Crystal; Symmetry; Theory; Hole mass (harmonic mean over directions) [m_e]; Shear modulus (Hill average) [GPa]; Young's modulus (Hill average) [GPa]; Elastic constant C11 [GPa]; Elastic constant C12 [GPa]
CsRbCa2P2; P4mm; DFT (PBEsol); 0.785; 11.94; 30.83; 50.99; 7.15